With DFT (r2SCAN), we obtain for a nearest-neighbor Si_Ge–F_O pair in alpha-quartz GeO2 (space group P3121, #152) (charge +1) a Bader effective charge of an individual Ge atom at a distance of 2.2 Å from the defect center of 2.48 e, a Bader effective charge of an individual O atom at a distance of 2.3 Å from the defect center of -1.23 e, a Bader effective charge of an individual O atom at a distance of 2.4 Å from the defect center of -1.23 e, a Bader charge on a single O atom at 2.6 Å from the defect centre, the lower of 2 distinct values there of -1.44 e, a Bader charge on a single O atom at 2.6 Å from the defect centre, the higher of 2 distinct values there of -1.27 e and a Bader effective charge of an individual O atom at a distance of 3.3 Å from the defect center of -1.46 e.